In₀.₁₈₇₅Al₀.₁₈₇₅Ga₀.₆₂₅As₀.₅Sb₀.₅/In₀.₅Al₀.₅As₀.₇₅Sb₀.₂₅ heterojunction on InP(001) by HSE06 + SOC → electron barrier from the first layer into the second -0.0254 eV, hole barrier from the first layer into the second 0.287 eV, calculated first layer's gap 0.862 eV, calculated second layer's gap 1.12 eV
TiCrC₂ [P6₃/mmc] by DFT (r2SCAN) → smallest cell that fits diamond(001) within 2% 51 Å², strain at the best simple match to diamond(001) 14.4 %
1L-HfSe₂/TaN(100) interface by r²SCAN+rVV10 with HSE06 band edges (remark: this method failed a lab check: a barrier's change between two contacts, against spectra) → electron barrier 0.180 eV, hole barrier 0.956 eV
La₄O₄Se₃(100) (Amm2) deposited on Gd₃BiO₃(001) (C2/m) by r²SCAN+rVV10 → work of separation 1.14 J/m², shortest distance across 2.29 Å, interface dipole 0.945 eV
1L-WSeTe/1L-MoTe₂ by r²SCAN+rVV10 → binding energy 17.3 meV/Å², spacing 3.92 Å, interface dipole -0.0647 eV
Ho(10-11) (P6₃/mmc) deposited on ScPtSb(110) (F-43m) by r²SCAN+rVV10 → shortest distance across 2.80 Å, interface dipole -0.620 eV
BaSnO3/KNbO3 on SrHfO3(001) by a dielectric-dependent hybrid + SOC → hole barrier from the first layer into the second -0.646 eV, calculated first layer's gap 3.26 eV, calculated second layer's gap 2.72 eV
HfSe₃(001) (P2₁/m) deposited on HfZrO₄(001) (P-1) [baddeleyite (001)] by r²SCAN+rVV10 → work of separation 0.400 J/m², shortest distance across 3.00 Å, interface dipole -0.645 eV
Bi₂Te₃(0001) (R-3m) on a SmSI(0001) (R-3m) substrate by r²SCAN+rVV10 with HSE06 band edges (remark: 4f levels left out) → valence offset (film less substrate) 1.25 eV, conduction offset (film less substrate) -1.66 eV
B3 ZnO by DFT (r2SCAN) → energy of formation -1.6 eV per atom [measured: ZnO (zincite, P63mc): formation enthalpy -348 kJ/mol (298 K)]
Sr₃Mn deposited on a-HfO₂ by DFT (r2SCAN) (remark: a learned potential made the glass; this method failed a lab check: effective work function on HfO₂) → effective work function 3.27 eV
Sc₂O₂S(0001) (P6₃/mmc) deposited on NaScO₂(0001) (R-3m) by r²SCAN+rVV10 → work of separation 0.376 J/m², shortest distance across 2.37 Å, interface dipole 0.932 eV
Ti in Cu at 600 K by DFT (r2SCAN) → free energy of segregation to grain boundaries -0.422 eV, segregation energy at the deepest site -0.527 eV, volume added per dissolved atom 5.16 Å³
Pt₃Ge₂(001) (Pnma) contact on CaCrO₄(100) (I4₁/amd) by r²SCAN+rVV10 with HSE06 band edges (remark: this method failed a lab check: a barrier's change between two metals on one substrate) → electron barrier 0.285 eV, hole barrier 3.27 eV
P3221 SiO2(01-11) on Immm Li2PdO2(001) by r²SCAN+rVV10 with HSE06 band edges → valence offset (film less substrate) -2.43 eV, conduction offset (film less substrate) 2.18 eV
GaN–a-P₀.₅Si₀.₅O₁.₆₄N₀.₄₁ interface by r²SCAN with hybrid band edges (remark: a learned potential made the glass) → hole barrier 0.620 eV
VFeSb(110) (F-43m) deposited on CuGaSe₂(110) (I-42d) by r²SCAN+rVV10 → work of separation 2.03 J/m², shortest distance across 2.35 Å, interface dipole 0.0990 eV
Bi₂Se₃(0001) (R-3m) on a SrCl₂(111) (Fm-3m) substrate by r²SCAN+rVV10 with HSE06 band edges → valence offset (film less substrate) 2.16 eV, conduction offset (film less substrate) -4.26 eV
PbZrO3/SrSnO3 on PbSn0.75Ti0.25O3(001) by a dielectric-dependent hybrid + SOC (remark: this method failed a lab check: barrier for electrons) → electron barrier from the first layer into the second -0.497 eV
Pm-3m NiAl(110) on P-62m CaP(10-10) by r²SCAN+rVV10 → shortest distance across 2.30 Å, interface dipole 2.36 eV
1L-CF/1L-HfNI by r²SCAN+rVV10 → binding energy 14.2 meV/Å², spacing 3.25 Å
Na(100) (Im-3m) deposited on CoCr₂O₄(100) (Fd-3m) by r²SCAN+rVV10 → shortest distance across 2.31 Å, interface dipole -3.08 eV
LaSF(001) (P4/nmm) deposited on LaYO₃(100) (Pnma) by r²SCAN+rVV10 → work of separation 1.41 J/m², shortest distance across 2.14 Å, interface dipole 1.07 eV
AgScSe₂(0001) (P-3m1) deposited on GaAs(111)A (F-43m), coincidence cell 2 by r²SCAN+rVV10 → work of separation 1.05 J/m², shortest distance across 2.43 Å, interface dipole -0.491 eV